## Tl₃BSeS₂ [P2₁/m, monoclinic]
r2SCAN+rVV10 results
electrons per atom (filled shells, S 3p): 4.5
band centre from the valence band top (filled shells, S 3p): -2.70 eV

## AuBa₂F₆ [Cmce, orthorhombic]
HSE06 results
sizes of the largest moments within atomic spheres (Au): 0.58 μB

## YAu6Zn6 [Immm]
r2SCAN results
calculated band gap with spin-orbit coupling: 0.00 eV

## ScSrB₁₂ [P4/mmm, tetragonal]
r2SCAN results
plasma frequency: 3.03 eV
rms Fermi velocity: 5.99 ×10⁵ m/s
resistivity times mean free path: 32.4 ×10⁻¹⁶ Ω m²
lowest plasma frequency: 2.31 eV
highest plasma frequency: 3.34 eV
resistivity times mean free path along best axis: 26.8 ×10⁻¹⁶ Ω m²

## Mn₅V₂O₁₂H₄ [C2/m, monoclinic]
r2SCAN+U results
energy above hull: 0.0 meV/atom
density: 3.89 g/cm³
experiment: density = 3.92 g/cm³ (reppiaite, measured specific gravity)

## PdCaO₃ [Cmcm, orthorhombic]
r2SCAN shifted to the HSE06 gap results
refractive index at long wavelengths: 2.64
electronic permittivity: 6.99
refractive index at 589 nm: 2.89
birefringence at long wavelengths: 0.233
birefringence at 589 nm: 0.300
onset of direct absorption at 1 per μm: 2.80 eV

## AcGa3(BO3)4 [R32]
r2SCAN results
formation energy: -2.58 eV per atom

## La2Mg12Ag7 [P-6]
r2SCAN results
resistivity times mean free path along worst axis: 22.9 ×10⁻¹⁶ Ω m²